- (101) surface of α-cristobalite SiO2 with 4.9 Q³ silanols/nm², band of the antisymmetric C-H stretch of CH3 bonded to Si (6 modes per cell) at the reacting site before the step O-SiMe3* + ZrCl4 → O-ZrCl3* + SiMe3Cl (earlier: SiMe3(NMe2) binds at O-H and loses NMe2 as HNMe2), A_cell = 1.6 nm²: PBEsol (remark: not checked against measurements; rough, from few k-points) infrared intensity per cell, sum of the two in-plane polarizations 15 km/mol
- β-Si3N4(0001) with 6.0 NH2/nm² and 6.0 NH/nm², band of the scissor of NH2 bonded to Hf and Si (3 modes per cell) at the reacting site after the step N-HfCl3* + N2H4 → N-HfCl2(NHNH2)* + HCl (earlier: HfCl4 binds at N-H and loses Cl as HCl), A_cell = 1.5 nm²: r2SCAN+rVV10 (remark: not checked against measurements; the product may have lower forms) infrared band strength per cell for out-of-plane polarisation 39 km/mol
- a-InGaZnO4 surface at a coverage of 6.9 OH/nm², band of the umbrella of CH3 bonded to C (mixed with the wag of CH2 bonded to C and N; 2 modes per cell) at the reacting site before the step O-SiH2(NEt2)* + H2O → O-SiH2(OH)* + HNEt2 (earlier: SiH2(NEt2)2 binds at O-H and loses NEt2 as HNEt2), A_cell = 1.2 nm²: PBEsol (remark: not checked against measurements; one small patch, and a learned potential made the glass; rough, from few k-points) infrared intensity per cell, sum of the two in-plane polarizations 23 km/mol
- Si(100)-(2×1), with one NH2 and one H on each dimer, and every NH2 on the same side of the row, band of the wag of NH2 bonded to Si (3 modes per cell) at the reacting site before the step N-H* + SiMe3(NMe2) → N-SiMe3* + HNMe2, 1.2 nm² cell: PBEsol (remark: not checked against measurements; rough, from few k-points) infrared intensity per cell, sum of the two in-plane polarizations 690 km/mol